DFT results

the gas-phase reaction Ti(NMe2)4(PMe3) → Ti(NMe2)4 + PMe3 was studied in PBE0-D3(BJ), where its R(Ti-P_LG) in the reactant, LG = leaving group equals 2.839 angstrom, its overall Wiberg-Mayer bond order between the leaving ligand and the rest of the complex equals 0.24, its relaxed force constant of the dissociating bond equals 29 N/m, its net Bader charge on the leaving group in the reactant equals 0.06 e and its vertical bond dissociation energy, electronic energy only equals 72 kJ/mol. the conversion of adsorbed CCHCHCHC and adsorbed oxygen into adsorbed CCHCCHC and adsorbed OH on Ru(0001) was studied in rev-vdW-DF2 (remark: this method missed its lab check; the barrier may be too low, as DFT didn't follow the whole path), where its activation barrier with respect to the separately adsorbed reactants equals 2.49 eV. Within r2SCAN+rVV10, an isolated slab with 8 metal-atom layers built from bulk P42/nmc HfO2 in the (112) orientation (indexed with a = 3.6 Å, b = 3.6 Å, c = 5.2 Å, coverage of 3 HF per 36 Å² on each surface) (remark: the same calculation in HSE06 missed its lab check; it may have no barrier to the lower form; sensitive to the arrangement of H; only metastable; the k-mesh can miss a band edge) is found to have an average bulk-referenced IP of the two surfaces of 7.92 eV. Within ωB97M-V//ωB97X-D3(BJ), gaseous WOI2 (name: diiodooxotungsten) is found to have a ground-state multiplicity of 3. Within r²SCAN, GaN (wurtzite), Sc content 8.33% of cation sites ((0001) film, in-plane biaxial strain -2%, a single quasi-random Ga44Sc4N48 configuration, best (lowest) unconstrained path found for reversing P in 48 f.u.) (remark: not checked against measurements) is found to have a ΔEsw (switching barrier) of 112.9 meV per formula unit. An O atom (bonded to 2 Ga and 1 Zn; 2.99 Å from the defect) at interstitial H (charge -1; as a hydroxyl; nearest metals Ga at 2.4 Å, Zn at 2.5 Å, Ga at 2.5 Å, Zn at 2.7 Å and Zn at 2.8 Å) in amorphous InGaZnO4 (cooled at 3 K/ps) was studied in LAK on r2SCAN geometries (remark: such values missed their lab check; a learned potential made the glass; it may ionize in a larger cell; metals trap two of the electrons, and in HSE06 such forms are almost never as stable as charge +1; includes a lasting rearrangement of the glass), where its ¹⁷O C_Q equals 5.00 MHz. As substituting for one Si atom at a depth of 0.6 Å in Co/Si-terminated CoSi(100) was studied in rev-vdW-DF2, where its As height above the topmost atoms of the clean surface equals -0.34 angstrom, its off-site displacement of As equals 0.31 angstrom, its As–Co NN distance equals 2.26 angstrom, its As–Si NN distance equals 2.70 angstrom, its AIM atomic charge q_As equals -0.10 e and its maximal displacement magnitude among host atoms equals 0.08 angstrom. Within r2SCAN+rVV10//rev-vdW-DF2, CH2CH2CH2C* on Ir(111) (remark: the same calculation in rev-vdW-DF2 missed its lab check) is found to have a formation energy referenced to gas-phase CH4 and H2 of 2.41 eV. A C atom (in C9H22N3, which has no bond to the surface; bonded to 3 H and C; one of 4 alike) of reacted N,N'-diisopropyl-N'',N''-dimethylguanidine (turned into C9H22N3 (with H from the slab, with no bond to the surface)) on α-cristobalite SiO2(101) slab with single (Q3) silanols at a coverage of 4.9 nm⁻² (surface concentration Γ = 0.61 nm⁻²) was studied in r2SCAN ΔSCF on r2SCAN+rVV10 geometries (remark: not checked against measurements; other products may be lower), where its core-level C 1s binding-energy shift (relative to C bonded to 3 H and C in gaseous Hguan, 1.52 Å from its heavy neighbour) equals 0.96 eV, its initial-state part of the C 1s shift (relative to C bonded to 3 H and C in gaseous Hguan, 1.52 Å from its heavy neighbour) equals 1.50 eV and its final-state (screening) part of the C 1s shift (relative to C bonded to 3 H and C in gaseous Hguan, 1.52 Å from its heavy neighbour) equals -0.54 eV. a free-standing (110) film of 6 cation layers cut from tetragonal (P42/nmc) Hf0.5Zr0.5O2 (indexed on a 3.6 × 3.6 × 5.2 Å cell, Hf and Zr in alternate planes, with 2 H2O taken up on each face per 26 Å² cell) was studied in r2SCAN+rVV10 (remark: not checked against measurements; it may have no barrier to the lower form; only metastable), where its mean metal–ligand bond distance ⟨d⟩ in metal layer 1 numbered from the surface and averaged over the two faces equals 2.192 angstrom, its mean metal–ligand bond distance ⟨d⟩ in metal layer 2 numbered from the surface and averaged over the two faces equals 2.129 angstrom and its mean metal–ligand bond distance ⟨d⟩ in metal layer 3 numbered from the surface and averaged over the two faces equals 2.155 angstrom. Within LC-ωPBE-D3(BJ)/SMD//B3LYP-D4, aqueous-phase scission of the silicon–oxygen bond in Si(OSiH3)2(OH)-OH (a molecular model for SiO2) by the HF2⁻ ion (3 additional explicit water molecules, 1 M etchant, associative mechanism) (remark: this method missed its lab check) is found to have a maximum Gibbs energy rise from the reactants or any minimum to a later transition state at 25 °C of 58.3 kJ/mol and a log10 of the reaction rate per bond in 1/s from the Eyring equation at 25 °C with 1 M etchant of 2.6. Within HSE06 on r2SCAN geometries, an O atom (bonded to 2 In and 2 Ga; to 2 In and 1 Ga without the defect; 3.00 Å from the defect) at an O vacancy holding one H (charge -1; as H on metal; the missing O was bonded to 2 Ga and 1 Zn; nearest metals Ga at 1.7 Å, Ga at 1.9 Å, Zn at 2.4 Å, Ga at 2.6 Å and Ga at 3.7 Å) in amorphous In-Ga-Zn-O (In:Ga:Zn = 2:1:1) (remark: such values missed their lab check; a learned potential made the glass; the structure isn't a minimum in HSE06; metals trap two of the electrons, and in HSE06 such forms are almost never as stable as charge +1) is found to have a ¹⁷O C_Q of 4.87 MHz. The reaction AsH3(g) + H* → AsH2* + H2(g) (exchange with a surface group; the two bonds swap partners) at a surface Si atom at a step's edge on Si(001)-(2×1):H with non-rebonded SB steps (in-plane supercell area 4.73 nm²) was studied in rev-vdW-DF2//r2SCAN+rVV10 (remark: not checked against measurements), where its activation energy from the adsorbed state equals 1.89 eV, its ETS relative to separated reactants equals 1.67 eV, its barrier for the back reaction of the adsorbed products equals 2.02 eV and its energetic span of the reaction path, desorption included (largest rise from any state to a later one) equals 1.89 eV. Within PBE0-D3(BJ), the gas-phase reaction Zn(OEt)2 + HF → ZnF(OEt) + EtOH is found to have a modulus of the imaginary harmonic frequency of the transition structure of 327 cm^-1, a length of the F-H bond being cleaved at the first-order saddle point of 1.105 angstrom, a length of the Zn-O bond being cleaved at the first-order saddle point of 1.869 angstrom, a dTS(O-H), forming bond of 1.256 angstrom and a dTS(Zn-F), forming bond of 2.149 angstrom. SiH2Cl2* on Mo(110) was studied in RPBE//rev-vdW-DF2 (remark: the same calculation in rev-vdW-DF2 missed its lab check; some starts fell apart, so it may be short-lived), where its ΔE_ads (negative for stable adsorption) equals -1.65 eV and its formation energy relative to HCl(g), SiH4(g) and H2(g) equals -3.08 eV. Within transition-state theory on r2SCAN+rVV10, (cyclopentadienyl)tris(dimethylamido)hafnium adsorbed on a full inhibitor layer of butylamine (bound by BuNH2 → C4H10N* + ½ H2; 6.1 per nm²), less one molecule per cell, on clean tungsten (110) surface (1.48 nm² supercell, gas pressure 10 Pa) (remark: not checked against measurements; with estimated vibrations) is found to have a log10 θ_mol,eq (fractional, non-reactive) at 250 °C of -9.0. Within HSE06 on r2SCAN+rVV10 geometries, wurtzite GaN with B on 16.7% of the cation sites ((0001) film at +3% biaxial strain, one quasi-random Ga40B8N48 cell, lowest unconstrained path found for polarization reversal in 48 formula units) is found to have a calculated band gap (at the transition state) of 2.5 eV. hexagonal BaPt (P6_3/mmc, No. 194) (cell and coordinates from the r²SCAN meta-GGA) was studied in PBEsol, where its mean Fermi velocity vF equals 5.43 ×10⁵ m/s. Within r2SCAN+rVV10, the reaction O-H* + WF6 → O-WF5* + HF (first ligand exchange) on wurtzite-phase ZnO(0001) ALD starting surface with 5.6 bridging hydroxyls (OH) per nm² (in-plane supercell area 1.08 nm²) (remark: the polar slab has an unscreened field) is found to have a ΔE_ZPE of the TS with respect to the separated reactants of 0.01 eV and a difference in zero-point energy between the separated products and the separated reactants (products minus reactants) of -0.01 eV. Within HSE06, extra H atom at an interstitial site near the amorphous Al2O3/amorphous SiO2 interface (within amorphous Al2O3, 2.1 Å off interface 1, attached to 1 O in charge state q = +1, to 2 Al in charge state q = -1) (remark: one site in one model; its depth differs with its charge) is found to have a net spin polarization N↑ − N↓ in charge state +1 of 0.00 Bohr magnetons, a shortest bond distance from the H atom, to a neighbouring O, charge state +1 of 0.966 angstrom and an IAO partial charge on H (charge state +1) of 0.38 e. Within r2SCAN-D4//ωB97X-D3(BJ), the gas-phase dissociative electron attachment e⁻ + TiOCl → TiCl + O⁻ (remark: not checked against measurements) is found to have a reaction threshold energy from thermochemistry at 0 K of 5.57 eV. OH on P's site in free-standing monolayer phosphorene was studied in r2SCAN+rVV10 (remark: not checked against measurements), where its formation energy when neutral (from O2 gas, H2 gas and black P) equals -1.58 eV and its formation energy when neutral (with P from the monolayer itself and the rest from the elements) equals -1.49 eV. Within r2SCAN-D4//ωB97X-D3(BJ), the gas-phase dissociation BMe2(NEtMe) → BMe(NEtMe) + CH3 (remark: not checked against measurements) is found to have a bond strength (BDE, 0 K) of 3.97 eV. Within rev-vdW-DF2, a 3-layer stack of BN in Ab Ca Ab stacking (stacking listed bottom to top, anions in uppercase, under an out-of-plane electric field D/ε0, positive pointing up, fixed atomic positions) (remark: not checked against measurements) is found to have an out-of-plane electronic polarizability per unit area divided by ε_0 (slope of potential step vs. field) of 6.29 angstrom. single Cd adatom on a free-standing pristine 1H-MoSe2 monolayer was studied in HSE06+rVV10 on r2SCAN+rVV10 geometries (remark: the same calculation in r2SCAN+rVV10 missed its lab check), where its E_bind at the most favourable binding site, free-atom reference, positive when bound equals 0.26 eV and its relative energy of the permeation transition state (reference: isolated atom) equals 4.45 eV. GaAs (F-43m) with Se replacing 3.12% of the As atoms (6.9×10²⁰ cm⁻³) (periodic dopants in charge state q = 0, undoped lattice parameters from r2SCAN, w/o SOC) was studied in r²SCAN (remark: not checked against measurements), where its number of free electrons donated by each dopant atom equals 1. Within PBEsol, an oxygen interstitial in 4H-silicon carbide (in the lowest-energy configuration along its migration path) (remark: unreliable, as a carrier is only weakly bound; not checked against measurements) is found to have a lowest eigenvalue of the elastic dipole tensor in charge state -2, with the Fermi level at the VBM (positive for lattice expansion) of 9.9 eV, a middle principal elastic dipole moment at charge -2, Fermi level at VBM (sign convention: positive expands the crystal) of 9.9 eV and a maximum eigenvalue of the elastic dipole tensor Pij for q = -2 and EF = E_VBM (positive = expansive) of 21.4 eV. Within r2SCAN on r2SCAN+rVV10 geometries, the reaction Si-O + HBr → Si-Br + H-O of one molecule with one Si-O bond in OSG (SiCOH) with two methyl groups per three Si atoms (modeled as Si27C18O45H54) (scission of one 1.63 Å bond chosen for its low-lying transition state, with 3 O and 1 C around the attacked silicon and 2 Si subtending 140° at the leaving oxygen) (remark: the same calculation in r2SCAN+rVV10 missed its lab check on reaction energies; the glass is a bond-switching model) is found to have a product-state energy with the free molecule plus empty glass as the zero of energy (negative = more stable) of 0.10 eV. AlN(10-10), with one NH2 on each top Al and one H on each top N, after replacing 6.5 NH2 per nm² by F (0.93 nm² slab cell) was studied in r2SCAN+rVV10 (remark: from a provisional projection), where its mean ICOHP per F-Al bond, added F with 1 Al neighbors equals -7.71 eV and its average F–Al ICOBI of added F atoms coordinated to 1 Al equals 0.62. polar o-ZrO2 with 3.12% of the cations replaced by Ba and 1.56% of the O sites left vacant as compensation ((111) film, +3% biaxial strain, Zr31BaO63 SQS cell, homogeneous polarization switching with polar and spacer layers interchanged) was studied in HSE06 on r2SCAN+rVV10 geometries (remark: the band's highest image may be no saddle), where its calculated band gap (at the transition state) equals 5.3 eV. Ta3Al2C (P4132) (r2SCAN structure) was studied in r2SCAN + Boltzmann transport with a constant mean free path (remark: this method missed its lab check), where its ordinary RH (295 K, B → 0) equals -14.3 ×10⁻¹⁰ m³/C. Within LAK on r2SCAN geometries, an O atom (bonded to 3 In; 3.02 Å from the defect) at an O vacancy holding one H (charge +1; as H on metal; the missing O was bonded to 3 In and 1 Zn; nearest metals Zn at 1.9 Å, In at 2.1 Å, In at 2.2 Å, In at 2.4 Å and In at 3.6 Å) in amorphous In-Ga-Zn-O (In:Ga:Zn = 4:1:1) (remark: such values missed their lab check; a learned potential made the glass) is found to have a ¹⁷O C_Q of 1.85 MHz.